Simulation summary

According to r2SCAN+rVV10, the etch step *GaF + *NH + HF(g) + HF(g) → *GaF-F + *NH-H + HF(g) (HF splitting its H-F bond over GaF and NH, with a second HF as the proton's relay) on GaN(10-10) surface with one terminal Ga-F bond per top-layer Ga and one terminal N-H bond per top-layer N (0.99 nm² surface cell) has a length of the new Ga-F bond in the product of 1.83 Å and a length of the new N-H bond in the product of 1.04 Å.